Simulation summary

formula	space group	system	method	remark	result
the gas-phase dissociative electron attachment e⁻ + Y(iPr)Cl2 → YCl2 + iPr⁻	-	-	PBE0-D3(BJ)//ωB97X-D3(BJ)	not checked against measurements	E<sub>th</sub> (thermochemical, 0 K) 2.90 eV
BSG (Si<sub>30</sub>B<sub>8</sub>O<sub>72</sub>, B:Si = 4:15)	-	one CO2 molecule	r2SCAN+rVV10	not checked against measurements; the glass is a bond-switching model; in some cells a lower site may be missing	E(host + gas) − E(host) − E(free gas) at the most stable site (median of 5 cells) -0.49 eV; dissolution energy at the most favorable site including zero-point energy (referenced to the free gas, negative for binding, median across 5 cells) -0.47 eV
SiH<sub>3</sub>CH<sub>3</sub> adsorbed on silicon-terminated CoSi<sub>2</sub>(111) after deposition of 16.1 at./nm² of silicon	-	slab area 1.12 × 10⁻¹⁴ cm² per cell	rev-vdW-DF2	-	total net Bader charge summed over the adsorbate atoms -0.03 e; work function change upon adsorption, ΔΦ -0.11 eV; top harmonic vibrational frequency of the adsorbed species 3023 cm^-1
2H-tungsten diselenide	-	V<sub>Se</sub>-O<sub>Se</sub> associate, 2H polytype, lattice parameters from experiment, C3v defect in the 0 charge state	r²SCAN	-	mean separation of the defect's oxygen atom from 3 neighbouring tungsten atoms 2.048 angstrom; total spin magnetic moment 0 μ_B
amorphous oxide with a metal composition of In:Ga:Zn = 5:1:6	-	O atom (bonded to 1 In, 1 Ga and 2 Zn; 3.75 Å from the defect) at interstitial H (charge -1; as a hydroxyl; nearest metals Zn at 2.3 Å, Zn at 2.4 Å, Zn at 2.5 Å, In at 2.5 Å and Zn at 2.8 Å)	r²SCAN	not checked against measurements; a learned potential made the glass; it may ionize in a larger cell; metals trap two of the electrons, and in HSE06 such forms are almost never as stable as charge +1; without the cell's charged background, about 0.2 eV higher per unit of positive charge; with the core hole its sign may differ	O 1s binding energy shift in the initial-state approximation, relative to the O mean in the pristine film -0.17 eV; initial-state O 1s core-level shift (CLS) from the same atom's binding energy in the pristine structure 0.12 eV
OH-covered a-InGaZnO<sub>4</sub> with 6.9 OH sites per nm²	-	reaction O-H* + SnBr4 → O-SnBr3* + HBr (first ligand exchange), simulation box cross-sectional area: 1.16 nm2	rev-vdW-DF2//r2SCAN+rVV10	not checked against measurements; one patch of a glass that a learned potential made; other bonds change too	reaction energy from separated reactants to separated products -0.28 eV; pre-desorption reaction energy E<sub>rxn</sub> (vs. separated reactants) -0.67 eV; E<sub>des</sub> of the gas-phase product 0.39 eV
a free-standing (10-10) film of 6 cation layers cut from wurtzite (P63mc) ZnO	-	2×1 cell, bare, doped with 1 Ga for Zn and 1 N for O per 34 Å² cell, dopants in the outermost cation layer	r2SCAN+rVV10	not checked against measurements	solution energy (taking up β-Ga2O3 and NH3 and giving off wurtzite ZnO and H2O) 0.826 eV per Ga; vacuum-level step change ΔΔE_vac (doped minus undoped, dopant side minus opposite side) -0.33 eV
pristine Ta(110)	-	surface Ta atom (bonded to 10 Ta, and to O of the adsorbate; 0.1 Å above the adsorbate-free surface's top heavy atom) beside reacted AlMe2(OiPr) (split into C5H12AlO (on Ta) and H (on Ta)), surface coverage 0.81 nm⁻²	r2SCAN ΔSCF on r2SCAN+rVV10 geometries	its lab check passed, but had no case like this; other products may be lower	Ta 4f7/2 binding energy (referenced to the Fermi level, calibrated to one measured line) 22.12 eV; tantalum 4f7/2 core-electron binding energy shift (ΔCEBE) from the same level in the substrate 0.55 eV; Ta 4f7/2 BE shift from the substrate line (initial-state part only) 0.65 eV; core-hole screening contribution to the Ta 4f7/2 BE shift relative to the substrate signal -0.10 eV
amorphous oxide with a metal composition of In:Ga:Zn = 2:1:3	-	O atom (bonded to 2 In and 2 Zn; to 1 In and 3 Zn without the defect; 3.74 Å from the defect) at an O vacancy (charge +2; the missing O was bonded to 1 Ga and 3 Zn; nearest metals Zn at 2.3 Å, Zn at 2.4 Å, Zn at 2.6 Å, Ga at 3.0 Å and Zn at 3.4 Å)	r²SCAN	such values missed their lab check; a learned potential made the glass	¹⁷O quadrupolar coupling constant C_Q 2.29 MHz; electric field gradient asymmetry parameter 0.82
amorphous indium zinc oxide (1:5 In:Zn) with one O replaced by Cl	-	site-averaged value	HISS	a learned potential made the glass; not checked against measurements; a lower hop is often missed; one hop doesn't show how mobile it is; the sites that gave a value needn't be typical	minimum Cl jump barrier, charge state +1 1.33 eV
amorphous oxide with a metal composition of In:Ga:Zn = 1:2:1	-	Ga atom (bonded to 5 O; 2.52 Å from the defect) at interstitial H (charge -1; as a hydroxyl; nearest metals Ga at 2.5 Å, Ga at 2.5 Å, Ga at 2.8 Å, In at 2.8 Å and In at 3.0 Å)	HSE06 on r2SCAN geometries	such values missed their lab check; a learned potential made the glass; it may ionize in a larger cell; metals trap two of the electrons, and in HSE06 such forms are almost never as stable as charge +1; includes a lasting rearrangement of the glass	gallium-71 quadrupolar coupling C_Q 24.0 MHz
In<sub>2</sub>O<sub>3</sub> (amorphous)	-	O atom (bonded to 3 In; 2.88 Å from the defect) at an O vacancy (charge +2; the missing O was bonded to 4 In; nearest metals In at 2.2 Å, In at 2.6 Å, In at 2.7 Å, In at 2.8 Å and In at 3.6 Å)	LAK on r2SCAN geometries	such values missed their lab check; a learned potential made the glass; includes a lasting rearrangement of the glass	¹⁷O quadrupolar coupling constant C_Q 5.07 MHz
2H-MoTe<sub>2</sub> (space group P63/mmc) with V replacing 4.17% of the Mo atoms (5.4×10²⁰ cm⁻³)	-	ordered uncharged dopants in a bulk layered crystal, r2SCAN+rVV10-optimized lattice of the undoped material, spin-orbit effects ignored	r2SCAN on r2SCAN+rVV10 geometries	not checked against measurements	shift of the valence band maximum on doping, referenced to the host atomic cores 0.056 eV; Bloch character retained by the valence band edge 95 %; VBM weight on V 5.5 %; ΔE<sub>CBM</sub> (doped minus undoped, host cores aligned) 0.026 eV; conduction-band-edge spectral weight after doping 99 %; V contribution to the conduction band minimum 2.3 %
wurtzite gallium nitride	-	Be<sub>i</sub>-Mn<sub>Ga</sub> associate, charge +1, Cs symmetry, local vibrational mode: the 4th highest of 7, mostly of atoms other than the defect's Be, in a phonon gap	r²SCAN	-	mode kinetic energy fraction on N at 1.66 Å from the defect Be atom (higher value of 2 such neighbors) 0.30; fractional contribution to the mode's kinetic energy from the smaller contributor of 2 nitrogen atoms 1.66 Å from the defect's beryllium 0.30; fractional contribution to the kinetic energy of the mode from one nitrogen atom located 1.73 Å from the defect beryllium 0.24; kinetic energy distribution (KED) fraction for the Be atom in the defect 0.04
bare (110) face of GaAs	-	I atom (in H2ISi; bonded to Si) of reacted SiH2I2 (split into H2ISi (on As) and I (on Ga)), surface coverage 0.74 nm⁻²	PBEsol ΔSCF on r2SCAN+rVV10 geometries	not checked against measurements; other products may be lower	I 3d5/2 XPS chemical shift referenced to the I atom bonded to Si in the free SiH<sub>2</sub>I<sub>2</sub> molecule -1.24 eV
hydroxylated β-Ga2O3(010), with 5.8 terminal OH and 5.8 bridging OH per nm²	-	surface O atom (bonded to Ga, and to W of the adsorbate; 0.3 Å below the adsorbate-free surface's top heavy atom) beside the adsorbed product of the step O-H* + WF6 → O-WF5* + HF, coverage 0.73 per nm²	r2SCAN+rVV10	the product may have lower forms	bonded O–Ga distance 1.98 angstrom; d(O–W_ads) 1.78 angstrom
monoclinic zirconium dioxide	-	Os<sub>Zr</sub> center, charge 0, spin 1, about C1 symmetry, nucleus: Os with 6 O at 1.92 to 2.15 Å, part of the defect and with the most spin	PBEsol on HSE06 geometries	-	integrated spin magnetization in the atom's Voronoi volume 1.386 electrons
missing nitrogen atom with 2 added fluorine atoms near the Si(001)/Si<sub>2</sub>N<sub>2</sub>O interface	-	0.2 Å from interface 1 on the Si side	HISS	one site in one model; not checked against measurements	E<sub>bind</sub>(2 F) referenced to free atoms, positive for binding, q = -1 for both initial and final states 9.60 eV; binding energy relative to 2 atomic F (positive if bound), E<sub>F</sub> = E<sub>VBM</sub> + E<sub>g</sub> of Si 10.07 eV
amorphous oxide with a metal composition of In:Ga:Zn = 2:3:1	-	O atom (bonded to 1 In and 2 Ga; 3.55 Å from the defect) at interstitial H (charge -1; as a hydroxyl; nearest metals Ga at 2.3 Å, Ga at 2.4 Å, In at 2.7 Å, In at 2.8 Å and In at 3.0 Å)	r²SCAN	not checked against measurements; a learned potential made the glass; metals trap two of the electrons, and in HSE06 such forms are almost never as stable as charge +1; includes a lasting rearrangement of the glass; without the cell's charged background, about 0.2 eV higher per unit of positive charge; with the core hole its sign may differ	O 1s binding energy shift in the initial-state approximation, relative to the O mean in the pristine film -0.69 eV; initial-state O 1s core-level shift (CLS) from the same atom's binding energy in the pristine structure -0.08 eV
rutile titanium dioxide	-	Cr<sub>Ti</sub> center, charge +1, spin 1/2, about C1 symmetry, nucleus: O with 1 Cr at 1.62 Å and 2 Ti at 2.22 Å, 1.62 Å from the atom with the most spin	HSE	-	site-projected net spin of p character (PAW sphere) -0.120 electrons
reaction Rh(acac)3* + O* → Rh(CH3C(O)CHC(CH2)O)(acac)2* + OH* on Rh(211) precovered with 5.6 O per nm²	-	1.78 nm² cell, acac: acetylacetonate	harmonic transition-state theory on r2SCAN+rVV10//rev-vdW-DF2	the same calculation in rev-vdW-DF2 missed its lab check on clean surfaces' barriers; the layer rearranges into a higher form than its reference, and a lower one may exist; the slab's lower magnetic state isn't used; may be too fast, as any rise to the separated fragments isn't counted	log10 k<sub>fwd</sub> (s⁻¹ per site, unit coverages) at 200 °C 2.4; log10 k<sub>fwd</sub> (s⁻¹ per site, unit coverages) at 300 °C 4.1; log10 k<sub>fwd</sub> (s⁻¹ per site, unit coverages) at 400 °C 5.3
gas-phase reaction MoH2Cp2 + SiCl(OSiH3)3 → MoH2CpCl + Si(OSiH3)3(cyclo[CHCHCHCHCH])	-	second reactant: a molecular model of a chloride; surface modeled: silica	transition-state theory with Eckart tunneling on PW6B95-D3(BJ)//ωB97X-D3(BJ)	not checked against measurements	base-10 logarithm of the limiting high-pressure rate constant k<sub>∞</sub> in cm³ molecule⁻¹ s⁻¹ at 100 °C -42.9; base-10 logarithm of the limiting high-pressure rate constant k<sub>∞</sub> in cm³ molecule⁻¹ s⁻¹ at 200 °C -37.5; base-10 logarithm of the limiting high-pressure rate constant k<sub>∞</sub> in cm³ molecule⁻¹ s⁻¹ at 300 °C -33.9; base-10 logarithm of the limiting high-pressure rate constant k<sub>∞</sub> in cm³ molecule⁻¹ s⁻¹ at 400 °C -31.4
adsorbed CH<sub>3</sub>O on Ru(10-15) with preadsorbed CO at 8.9 per nm²	-	slab area 1.35 × 10⁻¹⁴ cm² per cell	RPBE//rev-vdW-DF2	the same calculation in rev-vdW-DF2 missed its lab check on clean surfaces; the layer rearranges into a higher form than its reference, and a lower one may exist; the search may have missed a lower arrangement of the layer	formation energy referenced to gas-phase CH<sub>4</sub>, H<sub>2</sub>O and H<sub>2</sub> 1.36 eV; E<sub>ads</sub> − E<sub>ads</sub>(clean surface), positive if weaker 0.70 eV
polar orthorhombic (Pca21) Hf0.5Zr0.5O2 with Mg on 3.12% of the cation sites and Ta on 6.25% of the cation sites	-	stress-free, one quasi-random Zr15Hf14Ta2MgO64 cell, single domain, axis 1 the long one and 3 along the polarization as counted from fluorite	r2SCAN+rVV10	not checked against measurements	piezoelectric tensor element e33 -1.53 C/m2; piezoelectric tensor element e31 -1.77 C/m2; piezoelectric tensor element e32 -1.67 C/m2; piezoelectric tensor element e15 -0.26 C/m2; piezoelectric tensor element e24 0.70 C/m2
aqueous-phase scission of the titanium–oxygen bond in Ti(OH)F<sub>2</sub>-OTi(OH)<sub>3</sub> (a molecular model for TiO<sub>2</sub>) by the HF<sub>2</sub>⁻ ion	-	3 additional explicit H₂O, etchant at 1 mol L⁻¹, path starting with binding of the new group at the metal center	ωB97M-V/SMD//B3LYP-D4	this method missed its lab check; includes the metal's uptake of water; the metal may hold too few waters; forms with a further bridge, which can be much lower, were left out	G<sub>rel</sub> of intermediate 3 (bond intact, new non-H2O ligand on metal, zero at separated reactants, 25 °C) -68.1 kJ mol⁻¹; G(TS4) − G(separated reactants) for Ti-O cleavage at 25 °C -30.2 kJ mol⁻¹; Gibbs free energy of the product complex relative to the separated reactants at 25 °C -61.9 kJ mol⁻¹
reaction Al(CH<sub>3</sub>)<sub>3</sub>Cl* → Al(CH<sub>3</sub>)<sub>2</sub>Cl* + CH<sub>3</sub>* on Al-terminated D0₂₃-ZrAl<sub>3</sub>(110)	-	-	RPBE//rev-vdW-DF2	this method puts whole depositions too far uphill	ΔE<sub>rxn</sub> (species adsorbed separately) -0.46 eV
polar orthorhombic (Pca21) HfO2 with Al on 3.12% of the cation sites and V on 3.12% of the cation sites	-	stress-free, one quasi-random Hf30AlVO64 cell, lowest unconstrained path found for polarization reversal in 32 formula units	HSE06 on r2SCAN+rVV10 geometries	-	calculated bandgap energy (at the transition state) 3.77 eV
zinc blende ZnTe	-	N<sub>Te</sub> center, charge -1, Td symmetry, local vibrational mode: the 2nd highest of 2, mostly of atoms other than the defect's N	r²SCAN	-	fraction of the mode's kinetic energy on a Zn atom 1.99 Å from the defect's N atom (largest fraction among 4 such atoms) 0.24; kinetic energy fraction of the mode localized on the 2nd largest contributor of the 4 Zn neighbors at 1.99 Å from the defect N 0.24; fraction of the mode's kinetic energy on a Zn atom 1.99 Å from the defect's N atom (3rd largest fraction among 4 such atoms) 0.24; mode KE fraction on one Zn at 1.99 Å from defect N (4th highest of 4 values) 0.23
SiO<sub>2</sub> (amorphous, OH surface density 4.1/nm²)	-	etch step (*O)3SiF + HF(g) + MeOH(g) → (*O)2SiF2 + *OH + CH3OH(g) (HF breaking the Si-O back bond, with MeOH as the proton's relay), Si site with initial bond lengths Si-F 1.58 Å and Si-O 1.60, 1.61, 1.63 Å, breaking the 1.63 Å bond, 1.45 nm² cell	HSE06-D3(BJ)//r2SCAN+rVV10	r2SCAN+rVV10 missed its lab check on barriers; one patch of a glass that a learned potential made; one site of one small amorphous model; the reference surface relaxed to a lower form; the surface is metastable, as it has a lower form	ΔE‡ relative to the adsorbed reactants 0.74 eV; energy of the transition state with respect to the infinitely separated reactants -0.52 eV; backward activation energy E<sub>a</sub>,b (adsorbed products as reference) 1.50 eV; ΔE<sub>overall</sub> (maximum of later-state minus earlier-state energy, incl. desorption) 0.74 eV
reaction Ni(Cp)* → Ni(cyclo[CCHCHCHCH])* + H* on Si-terminated NiSi2(111) precovered with 15.6 Ni per nm²	-	slab area 1.15 × 10⁻¹⁴ cm² per cell	optB88-vdW//rev-vdW-DF2	the same calculation in rev-vdW-DF2 missed its lab check on clean surfaces' barriers; it binds differently on the clean surface	transition-state destabilisation relative to the clean surface, both energies referenced to the gas (positive = less stable) -0.71 eV
wurtzite AlN	P63mc	Ca on Al's site next to Hf on Al's site, in its lowest form at each charge	DD-r2SCAN	not checked against measurements	V<sub>rel</sub> (q = 0) 19.9 Å3; slope of the defect formation energy versus biaxial strain in the (001) plane (tensile positive) for charge state 0 -525 meV/%; strain coefficient of the formation energy for uniaxial stress along [100], tension positive, charge state q = 0 -187 meV/%
bare zinc-blende ZnS(110)	-	O atom (bonded to Mo, and to Zn of the surface; one of 2 alike) of intact adsorbed MoO2Cl2, surface coverage 0.82 nm⁻²	r2SCAN on r2SCAN+rVV10 geometries	-	ground-state Bader charge of O -0.86 e